Formula & Case & Functional & Remark & Result \\
\hline
Ge_2Si≡Ge• defect near the interface of SiO$_{2}$ on unstrained Si$_{0.25}$Ge$_{0.75}$(001) & 0.5 Å into the Si0.25Ge0.75 from interface 2, total charge 0, reaction: Ge-H → bare Ge + H in a nearby bond & RPBE + transition-state theory with a kT/h prefactor & one path at one site in one model; more than one step, with one saddle converged; the same calculation in HSE06 missed its lab check & log10 of the zero-point-corrected forward rate per second (at 125 °C) -8.8; log10 of the zero-point-corrected forward rate per second (at 400 °C) 0.3; log10 of the zero-point-corrected reverse rate per second (at 125 °C) 6.0; log10 of the zero-point-corrected reverse rate per second (at 400 °C) 9.0 \\
•Si≡N3 defect near the interface of Si$_{3}$N$_{4}$ on polar-face Al$_{0.25}$Ga$_{0.75}$N & 1.0 Å into the amorphous Si3N4 from interface 2, the N face, (000-1), of Al0.25Ga0.75N against Si3N4, total charge 0, reaction: Si-H + HCl → Si-Cl + H2 & RPBE + transition-state theory with a kT/h prefactor & one path at one site in one model; not checked against measurements & log10 of the zero-point-corrected forward rate per second (at 125 °C) 7.6; log10 of the zero-point-corrected forward rate per second (at 400 °C) 10.0; log10 of the zero-point-corrected reverse rate per second (at 125 °C) 5.3; log10 of the zero-point-corrected reverse rate per second (at 400 °C) 8.7 \\
near-interface oxygen vacancy in a-HfO$_{2}$/a-SiO$_{2}$, structural model 2 & 1.2 Å into the amorphous SiO2 from interface 1, total charge 0, reaction: Si-Si + H2 → Si-H + H-Si & RPBE + transition-state theory with a kT/h prefactor & one path at one site in one model; an end point may not be fully relaxed; may include a change elsewhere in the stack; not checked against measurements & log10 of the zero-point-corrected forward rate per second (at 125 °C) -21.3; log10 of the zero-point-corrected forward rate per second (at 400 °C) -7.1 \\
GeO$_{2}$/Ge(001) interface with a nearby oxygen vacancy & 0.6 Å into the amorphous GeO2 from interface 1, total charge 0, reaction: among the atoms of Ge-Ge + NH3, a step that breaks N-H and forms Ge-H & HSE06 + transition-state theory with a kT/h prefactor & one path at one site in one model; a more direct path may be much lower; an end point may not be fully relaxed; the path dips below its start; not checked against measurements & log10 of the zero-point-corrected forward rate per second (at 125 °C) 10.4; log10 of the zero-point-corrected forward rate per second (at 400 °C) 11.7 \\
near-interface V_O at the cation-terminated In$_{0.5}$Ga$_{0.5}$As(001)/Al$_{2}$O$_{3}$ interface & 2.0 Å into the amorphous Al2O3 from interface 1, the upper cation-terminated (001) face of In0.5Ga0.5As against Al2O3, total charge +2, reaction: H in the O vacancy + H on a nearby anion → the vacancy + H2 & r2SCAN + transition-state theory with a kT/h prefactor & one path at one site in one model; not checked against measurements & log10 of the zero-point-corrected forward rate per second (at 125 °C) -4.4; log10 of the zero-point-corrected forward rate per second (at 400 °C) 2.9; log10 of the zero-point-corrected reverse rate per second (at 125 °C) 0.4; log10 of the zero-point-corrected reverse rate per second (at 400 °C) 5.7 \\
unbroken Al-O bond near the interface between amorphous Al$_{2}$O$_{3}$ and β-Ga$_{2}$O$_{3}$($\bar{2}$01) & 1.1 Å into the amorphous Al2O3 from interface 2, total charge 0, reaction: Al-O + H2 → Al-H + H-O & HSE06 + transition-state theory with a kT/h prefactor & one path at one site in one model; not checked against measurements & log10 of the zero-point-corrected forward rate per second (at 125 °C) -1.3; log10 of the zero-point-corrected forward rate per second (at 400 °C) 4.8 \\
normal Al–O bond near the Al$_{2}$O$_{3}$/GaN interface on the (0001) face & 1.1 Å into the amorphous Al2O3 from interface 2, the N face, (000-1), of GaN against Al2O3, total charge 0, reaction: Al-O + H2 → Al-H + H-O & r2SCAN+rVV10 + transition-state theory with a kT/h prefactor & one path at one site in one model; not checked against measurements & log10 of the zero-point-corrected forward rate per second (at 125 °C) -10.2; log10 of the zero-point-corrected forward rate per second (at 400 °C) -0.5; log10 of the zero-point-corrected reverse rate per second (at 125 °C) 9.3; log10 of the zero-point-corrected reverse rate per second (at 400 °C) 11.0 \\
SiO$_{2}$/Si(110) interface with a nearby oxygen vacancy & 5.0 Å into the amorphous SiO2 from interface 1, total charge 0, reaction: Si-Si + a free H atom → Si• + H-Si, or a bridge of H & HISS + transition-state theory with a kT/h prefactor & one path at one site in one model; not checked against measurements & log10 of the zero-point-corrected forward rate per second (at 125 °C) -6.9; log10 of the zero-point-corrected forward rate per second (at 400 °C) 1.5; log10 of the zero-point-corrected reverse rate per second (at 125 °C) -24.6; log10 of the zero-point-corrected reverse rate per second (at 400 °C) -9.0 \\
As dangling bond (back-bonded to two Ga) near the Al$_{2}$O$_{3}$/As-terminated GaAs(001) interface & 0.7 Å into the GaAs from interface 1, the upper As-terminated (001) face of GaAs against Al2O3, total charge 0, reaction: As-H + H′2 → As-H′ + HH′ & RPBE + transition-state theory with a kT/h prefactor & one path at one site in one model; an end point may not be fully relaxed; more than one step, with one saddle converged; not checked against measurements & log10 of the zero-point-corrected forward rate per second (at 125 °C) 5.3; log10 of the zero-point-corrected forward rate per second (at 400 °C) 8.7 \\
oxygen vacancy (V_O) close to the interface between amorphous La$_{2}$O$_{3}$ and amorphous SiO$_{2}$ & 5.9 Å into the amorphous SiO2 from interface 1, total charge 0, reaction: Si-Si + H2 → Si-H + H-Si & r2SCAN + transition-state theory with a kT/h prefactor & one path at one site in one model; not checked against measurements & log10 of the zero-point-corrected forward rate per second (at 125 °C) -12.6; log10 of the zero-point-corrected forward rate per second (at 400 °C) -1.9; log10 of the zero-point-corrected reverse rate per second (at 125 °C) -18.9; log10 of the zero-point-corrected reverse rate per second (at 400 °C) -5.7 \\
a Si dangling bond (backed by two Si and one O) near the interface of HfSiO4 on Si(001) & 0.6 Å into the Si from interface 2, the lower (001) face of Si against HfSiO4, total charge 0, reaction: Si-F + H2O → Si-OH + HF & r2SCAN + transition-state theory with a kT/h prefactor & one path at one site in one model; not checked against measurements & log10 of the zero-point-corrected forward rate per second (at 125 °C) -10.5; log10 of the zero-point-corrected forward rate per second (at 400 °C) -0.7; log10 of the zero-point-corrected reverse rate per second (at 125 °C) 0.6; log10 of the zero-point-corrected reverse rate per second (at 400 °C) 5.9 \\
an O vacancy near the interface of amorphous SiO2 on β-Ga2O3(-201) & 2.9 Å into the β-Ga2O3 from interface 1, total charge +2, reaction: H in the O vacancy + H on a nearby anion → the vacancy + H2 & r2SCAN + transition-state theory with a kT/h prefactor & one path at one site in one model; not checked against measurements & log10 of the zero-point-corrected forward rate per second (at 125 °C) 7.7; log10 of the zero-point-corrected forward rate per second (at 400 °C) 10.1; log10 of the zero-point-corrected reverse rate per second (at 125 °C) 9.0; log10 of the zero-point-corrected reverse rate per second (at 400 °C) 10.8 \\